Ga2O3 in the amorphous phase, Ga atom (bonded to 4 O; 3.86 Å from the defect) at interstitial H (charge -1; as a hydroxyl; nearest metals Ga at 2.5 Å, Ga at 2.5 Å, Ga at 2.7 Å, Ga at 2.9 Å and Ga at 3.1 Å) by r²SCAN (remark: not checked against measurements; a learned potential made the glass; metals trap two of the electrons; without the cell's charged background, about 0.2 eV higher per unit of positive charge; with the core hole its sign may differ) → initial-state Ga 1s binding-energy shift (relative to its element's mean in the defect-free film) 0.04 eV, initial-state Ga 1s binding-energy shift (relative to the same atom without the defect) -0.08 eV
a-In–Ga–Zn–O with cation ratio In:Ga:Zn = 1:4:1, Ga atom (neighbours O at 1.83, 1.88 and 1.88 Å; H at 1.58 Å; nearest metal Zn at 2.99 Å; 1.58 Å from the defect) at interstitial H (charge -1; as H on metal; nearest metals Ga at 1.6 Å, Ga at 2.1 Å, In at 3.1 Å, Ga at 3.3 Å and Ga at 3.4 Å) by r²SCAN (remark: not checked against measurements; a learned potential made the glass; usually not the lowest form at this charge; includes a lasting rearrangement of the glass; without the cell's charged background, about 0.2 eV higher per unit of positive charge; with the core hole its sign may differ) → initial-state Ga 1s binding-energy shift (relative to its element's mean in the defect-free film) 0.34 eV, initial-state Ga 1s binding-energy shift (relative to the same atom without the defect) -0.02 eV
amorphous gallium zinc oxide with an atomic Ga:Zn ratio of 1:1, Ga atom (bonded to 4 O; 3.41 Å from the defect) at interstitial H (charge -1; as a hydroxyl; nearest metals Zn at 2.5 Å, Zn at 2.6 Å, Zn at 3.0 Å, Ga at 3.0 Å and Zn at 3.2 Å) by r²SCAN (remark: not checked against measurements; a learned potential made the glass; metals trap two of the electrons; without the cell's charged background, about 0.2 eV higher per unit of positive charge; with the core hole its sign may differ) → initial-state Ga 1s binding-energy shift (relative to its element's mean in the defect-free film) -0.09 eV, initial-state Ga 1s binding-energy shift (relative to the same atom without the defect) 0.06 eV
amorphous gallium zinc oxide with an atomic Ga:Zn ratio of 5:1, Ga atom (bonded to 4 O; 2.61 Å from the defect) at an O vacancy with one H 3.9 Å away (charge +1; as H on metal; the missing O was bonded to 3 Ga; the metals nearest to the vacant site are Ga at 1.8 Å, Ga at 2.1 Å, Ga at 2.4 Å, Ga at 2.9 Å and Ga at 3.2 Å) by r²SCAN (remark: not checked against measurements; a learned potential made the glass; without the cell's charged background, about 0.2 eV higher per unit of positive charge; with the core hole its sign may differ) → initial-state Ga 1s binding-energy shift (relative to its element's mean in the defect-free film) 0.17 eV, initial-state Ga 1s binding-energy shift (relative to the same atom without the defect) -0.04 eV